DFT results

Compound	Space group	Method	Volume [Å³ per atom]
Hf2NH2	P-3m1	r2SCAN+rVV10	9.7